| compound | system | method | remark | result |
|---|---|---|---|---|
| (100)-oriented Si slab with a 2×1 reconstruction and every dimer atom singly terminated by Cl | one impact of a neutral 25 eV F atom, incident along the surface normal, aim point 0.1 Å from the topmost Si, trajectory 0.75 Å from Cl (1.9 Å above the top) and 0.10 Å from a top Si, T = 0 K, depth measured down from the topmost host atom (negative above) | r2SCAN molecular dynamics | one trajectory, not a mean | lattice kinetic energy of the slab at time 0.6 fs 0.00 eV; lattice kinetic energy of the slab at time 4.5 fs 0.00 eV; lattice kinetic energy of the slab at time 8.4 fs 0.00 eV; lattice kinetic energy of the slab at time 12.4 fs 0.05 eV; lattice kinetic energy of the slab at time 16.3 fs 2.68 eV; lattice kinetic energy of the slab at time 17.1 fs 4.20 eV |
| initially bare monoclinic HfO2(-111), after adding 10.7 HF per nm² | one impact of a neutral 25 eV Ar atom, incident along the normal, aimed at a point 0.1 Å from the highest Hf atom, on a line that passes 1.08 Å from F 1.5 Å above the top and 1.79 Å from F 0.9 Å above the top, slab at 0 K, depths below the host's highest atom, negative above it | r2SCAN molecular dynamics | the total energy wasn't well conserved; one trajectory, not a mean | lattice kinetic energy of the slab at time 44 fs 13.25 eV; lattice kinetic energy of the slab at time 57.5 fs 10.46 eV; lattice kinetic energy of the slab at time 71 fs 9.43 eV; lattice kinetic energy of the slab at time 83.6 fs 9.70 eV; lattice kinetic energy of the slab at time 124.1 fs 6.95 eV; lattice kinetic energy of the slab at time 490.3 fs 4.92 eV |
| β-Si₃N₄(0001) with 6.0 Si-H per nm² alongside 6.0 NH per nm² | one impact of a neutral 25 eV Ar atom, target at 0 K, bombarded at normal incidence, line of incidence 0.10 Å from H (0.6 Å above the surface) and 0.53 Å from N (0.2 Å deep), depth zero at the highest host atom, negative on the vacuum side | r2SCAN molecular dynamics | one trajectory, not a mean | lattice kinetic energy of the slab at time 210.8 fs 5.55 eV; lattice kinetic energy of the slab at time 251 fs 5.80 eV |
| Si0.5Ge0.5(100)-(2×1), with one Cl on each dimer atom | one impact of a neutral 35 eV Ar atom, incident along the normal, aimed at a point 0.1 Å from the middle of the widest gap between the top atoms, on a line that passes 1.85 Å from Ge 1.2 Å below the top and 0.23 Å from Ge 2.5 Å below the top, slab at 0 K, depths below the host's highest atom, negative above it | r2SCAN molecular dynamics | one trajectory, not a mean | lattice kinetic energy of the slab at time 1 fs 0.00 eV; lattice kinetic energy of the slab at time 6 fs 0.00 eV; lattice kinetic energy of the slab at time 11 fs 0.00 eV; lattice kinetic energy of the slab at time 16 fs 0.01 eV; lattice kinetic energy of the slab at time 21.1 fs 0.06 eV; lattice kinetic energy of the slab at time 26.2 fs 0.13 eV |